First-principles data

With RPBE ΔSCF on r2SCAN+rVV10 geometries, we obtain for a surface Ta atom (bonded to 5 N, and to N of the adsorbate; 0.6 Å below the adsorbate-free surface's top heavy atom) beside intact adsorbed SiMe3(NMe2) on clean (100) facet of the cubic polymorph of TaN (distorted structure) (coverage 0.65 per nm²) (remark: its lab check passed, but had no case like this; the thin slab distorts; the surface is metastable, as it has a lower form; the slab is probably too thin, so it may be 0.4 eV off; its calibration, in a metal, may not carry over; at best metastable, as a reacted form is lower) a Ta 4f7/2 core-level binding energy (CLBE, Fermi-level reference, aligned to one measured peak) of 23.89 eV.